Simulation summary

HSE06 hybrid DFT predicts that HfTiSn2O8 (space group P3m1, no. 156) (remark: doubtful: it includes the strain energy of another functional's geometry) has an enthalpy of mixing ΔH_mix from the P3m1 end members HfTi3O8 and HfSn3O8 of -18.80 meV atom⁻¹.